DFT results

Compound; System; Functional; Remark; C_Q (e²qQ/h) of ¹⁷O [MHz]
amorphous InGaZnO4; O atom (bonded to 1 In and 3 Zn at 1.96 to 2.17 Å), quenched sample no. 6, free of defects; LAK on r2SCAN geometries; "such values missed their lab check; a learned potential made the glass"; -1.17